DFT results

When a surface W atom (bonded to 10 W, and to O and C of the adsorbate; level with the adsorbate-free surface's top heavy atom; one of 3 alike) beside intact adsorbed Mo(CO)6 on bare W(110) (coverage 0.88 per nm²) is calculated with RPBE ΔSCF on r2SCAN+rVV10 geometries (remark: its lab check passed, but had no case like this; at best metastable, as a reacted form is lower), the W 4f7/2 binding energy (referenced to the Fermi level, calibrated to one measured line) is 31.35 eV and the ΔBE(W 4f7/2) vs. the substrate peak is -0.04 eV.